Calculated properties

## AlCu, (100) film, about 11 Å thick, with In for the outermost Al
PBEsol results
WF: 4.2 eV

## gray antimony (Sb), (11$\bar{2}$0) facet, film 19.5 angstroms in thickness
PBE results
WF: 4.4 eV
measured: Sb (R-3m): work function 4.56 eV (mean of literature values, surface cleanliness less certain)

## MnP-type NiGe, (100) facet, film 7.9 angstroms in thickness
PBEsol results
WF: 4.5 eV

## zinc blende FeN, (110) facet, film 10.5 angstroms in thickness
WC results
WF: 5.1 eV

## Heusler Co$_{2}$MnSi [Fm$\bar{3}$m, cubic], (110) facet, film 7.9 angstroms in thickness
PBEsol results
WF: 4.9 eV

## Hf2SSe2Te [Pm], sheet, 4 layers
PBE+D3(BJ) results
remark: doubtful
WF: 4.9 eV

## FeCo$_{2}$Se$_{4}$ [C2/m, monoclinic], (001) facet, film 10.7 angstroms in thickness
PBE results
WF: 4.9 eV

## TaMoSe$_{2}$S$_{2}$, 2D slab
LDA results
remark: doubtful
WF: 5.8 eV